We ran a collision-limit estimate on ωB97M(2)//PBE0-D3(BJ) with Lindemann falloff on the gas-phase reaction Al(N(CH3)2)2Br → Al(N(CH3)2)(CH3N)Br + CH3 (remark: not checked against measurements) and found that its upper bound on the rate constant as log10(k/s⁻¹), 300 °C, 100 Pa N2 is -13.9.
When the gas-phase reaction AlMe2(NiPr2) → AlHMe2 + iPrN=CMe2 is calculated with PBE0-D3(BJ), the size of the imaginary frequency along the reaction coordinate at the transition state is 488 cm-1, the TS C-H bond distance (cleaving bond) is 1.810 Å, the TS Al-N bond distance (cleaving bond) is 1.987 Å and the length of the incipient Al-H bond at the first-order saddle point is 1.686 Å.
When a single Ru-for-Si substitution in the terminating Co/Si plane of CoSi(100) is calculated with rev-vdW-DF2, the height h of Ru above the top atoms of the bare surface is 0.13 Å, the distance of Ru from the ideal lattice position is 0.22 Å, the d_min(Ru–Co) is 2.38 Å, the d_min(Ru–Si) is 2.59 Å, the Bader effective charge of Ru is -0.15 e and the maximum displacement of the host atoms is 0.08 Å.
We ran r2SCAN with spin–orbit coupling on TaPd2 (Immm) (remark: not checked against measurements) and found that its square of the intraband plasma energy along the a axis is 40.0 eV², its ħ²ω_p² (Drude, E ∥ b) is 35.6 eV² and its squared Drude plasma frequency (ħω_p)² along c is 13.3 eV².
We ran r2SCAN+rVV10 on the reaction Si-N + NH3 → Si-NH2 + H-N of one molecule with one Si-N bond in Si44N62H26 model of a-SiN:H with 20% hydrogen content (at the transition state for one representative 1.75 Å Si–N bond, attacked Si coordinated by 4 N, leaving N by 3 Si at 116° and 125° to that bond) (remark: the glass is a bond-switching model; the attacked bond doesn't fully break) and found that its net charge on the attacked Si by Bader partitioning is 3.11 e, its net Bader charge on the departing N is -2.16 e, its q_Bader(N of the molecule) is -1.45 e and its Bader charge on the transferred H atom is 0.49 e.
When a pair made of a fluorine-for-oxygen substitution and a nitrogen-for-oxygen substitution in ZnO (charge +1, spin 1/2, about Cs symmetry, nucleus: O with 4 Zn at 1.97 to 1.99 Å, 3.16 Å from the atom with the most spin, mean of 2 alike) is calculated with HSE06, the integrated p spin density inside the atomic PAW sphere is 0.043 electrons.
We ran HISS on F_O in amorphous In-Ga-Zn-O (In:Ga:Zn = 2:1:2) (at an O position whose bonds measured 2.03 and 2.08 Å to Zn and 2.11 and 2.25 Å to In before the defect was created) (remark: a learned potential made the glass; not checked against measurements; one site in one model; includes a lasting rearrangement of the glass) and found that its O vacancy filling energy relative to ½F2 (q = 0 empty, q = +1 filled, E_F at the CBM, negative if exothermic) is -4.60 eV and its O vacancy filling energy relative to ½F2 (q = +2 empty, q = +1 filled, E_F at the CBM, negative if exothermic) is -4.24 eV.
When the gas-phase dissociative ionization e⁻ + TiCl4(CO) → TiCl4 + CO⁺ + 2 e⁻ is calculated with PBE0-D3(BJ)//ωB97X-D3(BJ) (remark: not checked against measurements), the thermochemical reaction threshold ΔE(0 K) is 14.02 eV.
We ran transition-state theory on optB88-vdW//r2SCAN+rVV10 on the reaction EtI → I* + C2H5* (EtI = iodoethane) on bare Mo(110) (1.12 nm² cell, gas at 10 Pa) (remark: r2SCAN+rVV10 missed its lab check on sticking probabilities; a lower path may exist; with estimated vibrations) and found that its E_a(from adsorbed state, 250 °C) in the Arrhenius rate law is 0.05 eV, its log10 of the surface reaction rate constant relative to the adsorbed state, k in s⁻¹, T = 250 °C is 11.4, its log10 of the reverse rate constant in s⁻¹ at 250 °C is -5.9 and its log10 of the reactive sticking coefficient at 250 °C is 0.0.
We ran r2SCAN on an O atom (bonded to 3 Ga; 2.26 Å from the defect) at interstitial H (charge +1; as a hydroxyl; nearest metals Ga at 2.3 Å, Ga at 2.3 Å, Ga at 2.8 Å, Ga at 2.8 Å and Ga at 3.2 Å) in Ga2O3 in the amorphous phase (remark: such values missed their lab check; a learned potential made the glass) and found that its ¹⁷O NMR quadrupolar coupling parameter C_Q is 3.61 MHz and its electric-field-gradient (EFG) asymmetry η is 0.60.
When (111)-oriented Al3Sc with Al(CH3CH(CH2)CH3)3I adsorbed on its Al/Sc-terminated surface is calculated with rev-vdW-DF2 (remark: an adsorbate has partly split), the total net Bader charge summed over the adsorbate atoms is -0.85 e, the ΔWF on adsorption, 2.03 nm² per adsorbate is -0.07 eV and the top harmonic vibrational frequency of the adsorbed species is 3004 cm-1.
We ran PBEsol ΔSCF on r2SCAN geometries on a tungsten-for-molybdenum substitution in 2H-MoS2 (P63/mmc) (2H polytype, at the measured lattice, charge 0, atom: Mo with 6 S at 2.40 to 2.41 Å, 3.2 Å from the defect) (remark: such values missed their lab check, which had only other elements) and found that its Mo 3d core-level shift relative to the perfect crystal is -0.01 eV.
We ran optB88-vdW on rev-vdW-DF2 geometries on an ordered monolayer of the carboxylic acid C7H6O2 (R-COOH → RCOO* + ½ H2, R = phenyl) on bare W(110) surface (remark: not checked against measurements; a small difference, which magnifies errors; at one density or more, a carboxylate has bent over, and binds through its carbon too) and found that its differential reaction energy per molecule from 3.54 to 4.04 molecules/nm² (negative = favorable) is -2.6 eV.
When the gas-phase reaction Ru(C6H6)(chd) → Ru(chd) + C6H6 (chd: 1,3-cyclohexadiene) is calculated with ωB97M-V//PBE0-D3(BJ) (remark: not checked against measurements; unsure, as CCSD(T) disagrees), the BDE at 298 K is 298.6 kJ/mol, the free energy change ΔG for the reaction at 298 K, 1 bar is 246 kJ/mol, the free energy change ΔG for the reaction at 500 K, 1 bar is 210 kJ/mol and the free energy change ΔG for the reaction at 700 K, 1 bar is 175 kJ/mol.
We ran r2SCAN+rVV10 on initially bare Cu(110), after adsorbing 5.6 H per nm² (0.72 nm² cell) and found that its mean QTAIM (Bader) atomic charge of added H bonded to 3 Cu is -0.30 e and its mean bonded H-Cu interatomic distance, added H attached to 3 Cu is 1.731 Å.
We ran r2SCAN on a pair made of a substitutional nitrogen dopant and an interstitial fluorine atom in Si (charge 0, C1 but nearly Cs symmetry, atom: the defect's N, with 3 Si as neighbours) and found that its largest eigenvalue of the on-site force-constant matrix (all other atoms held fixed) is 20.0 eV/Å², its on-site force constant along the intermediate principal axis (all other atoms fixed) is 19.0 eV/Å² and its minimum principal value of the onsite force-constant tensor Φ_ii (all other atoms clamped) is 9.60 eV/Å².
We ran LDA on perovskite BaTiO3 ((001) film at +3% biaxial strain, space group Amm2, pseudocubic axes a ≤ b, single domain at 0 K and fixed strain) (remark: the same calculation in r2SCAN+rVV10 missed its lab check; the cell is polar, so this may be a frozen ferroelectric's response) and found that its effective out-of-plane k value over ±1 MV/cm is 64.9, its out-of-plane ΔP at 1 MV/cm is 5.66 μC cm⁻² and its stored energy density at an out-of-plane field of 1 MV/cm is 2.79 J/cm³.
When a free-standing (100) slab, 1.7 nm thick, of tetragonal CuAl2 (I4/mcm) (17 atomic planes, both surfaces truncated at the Al plane 1.09 Å above the next Al plane) is calculated with r2SCAN, the relaxed d_1,2 (top layer = 1) is 0.814 Å, the relaxed d_2,3 (top layer = 1) is 1.204 Å and the relaxed d_3,4 (top layer = 1) is 0.814 Å.
When a Zn atom (bonded to 4 O; 2.90 Å from the defect) at an O vacancy holding one H (charge +1; as H on metal; the missing O was bonded to 1 In, 1 Ga and 2 Zn; nearest metals Ga at 1.7 Å, In at 2.2 Å, Zn at 2.9 Å, Zn at 3.0 Å and Zn at 3.0 Å) in amorphous InGaZnO_x (In/Ga/Zn molar ratio 3/1/2) is calculated with r2SCAN (remark: not checked against measurements; a learned potential made the glass; includes a lasting rearrangement of the glass; without the cell's charged background, about 0.2 eV higher per unit of positive charge; with the core hole its sign may differ), the initial-state Zn 1s binding energy relative to the average for zinc in the defect-free film is 0.23 eV and the initial-state zinc 1s core-electron binding energy minus that of the same atom without the defect is 0.08 eV.
When C6H6 on the (0001) surface of ruthenium is calculated with detailed balance with unit sticking on r2SCAN+rVV10//rev-vdW-DF2 (remark: the same calculation in rev-vdW-DF2 missed its lab check on binding energies), the log10(k_des/s⁻¹) at 200 °C is -13.7, the log10(k_des/s⁻¹) at 300 °C is -8.5 and the log10(k_des/s⁻¹) at 400 °C is -4.8.
When the aqueous conversion of [Ce(C3H2O4)(H2O)8]⁺ (tricapped trigonal prismatic, doublet, ligand bound by 1 carboxyl O) to [Ce(C3H2O4)(H2O)7]⁺ (square antiprismatic, doublet, ligand bound by 1 carboxyl O) (balanced by liquid water; ligand, in any protonation state: malonate) is calculated with r2SCAN-D4/SMD//B3LYP-D4 with no outer waters (remark: not checked against measurements; Ce's f orbital was held fixed, which can move it by several kJ/mol), the standard-state Gibbs free energy change (25 °C) is 6.5 kJ/mol.
When an Ru atom inserted into amorphous Zr2Al2O7 (charge state q = +4, electron chemical potential at midgap, average over the cells' most stable sites) is calculated with r2SCAN+rVV10 on r2SCAN geometries (remark: not checked against measurements; a learned potential made the glass), the formation energy with μ_Ru = E(bulk Ru) is 3.89 eV and the solution energy referenced to the isolated Ru atom is -2.78 eV.
We ran optB86b-vdW on r2SCAN geometries on Cu migration by the vacancy mechanism in WSi2 (I4/mmm) (on Si's site, paired with a vacancy of Si) (remark: the same calculation in r2SCAN missed its lab check; may not be converged with the cell's size) and found that its diffusion activation energy at constant vacancy concentration is 1.04 eV.
We ran r2SCAN on an O atom (bonded to 1 In and 3 Zn; 2.71 Å from the defect) at interstitial H (charge -1; as H on metal; nearest metals Zn at 1.6 Å, Zn at 1.7 Å, In at 2.7 Å, Zn at 2.7 Å and In at 2.8 Å) in non-crystalline In-Zn oxide of metal composition In:Zn = 1:3 (remark: such values missed their lab check; a learned potential made the glass; usually not the lowest form at this charge) and found that its ¹⁷O NMR quadrupolar coupling parameter C_Q is 2.50 MHz and its electric-field-gradient (EFG) asymmetry η is 0.67.